Within PBEsol on rescaled r²SCAN geometries (VASP), substitutional Pt on the Ru site at the (111) intrinsic stacking fault in cubic Ru [Fm-3m, cubic] (remark: not checked against measurements) is found to have a segregation energy at the site closest to the fault plane (negative = bound) of 0.429 eV and a segregation energy at the lowest-energy site near the fault (negative = bound) of -0.027 eV. Within r2SCAN, substitutional Na on the Cd site at the (111) intrinsic stacking fault in cubic Cd1 Te1 [F-43m, cubic] (q = -1) (remark: not checked against measurements) is found to have a dopant segregation energy at the site closest to the fault plane, taken from the side of the polar fault with the lower dopant energy, negative values meaning segregation is favored of -0.008 eV and a dopant segregation energy at the most favorable site near the fault, taken from the side of the polar fault with the lower dopant energy, negative values meaning segregation is favored of -0.011 eV.